DFT results

Pd5Au4Ag2(100) surface (P-1), 4.8 Å thick film by PBEsol => surface energy 1.75 J/m2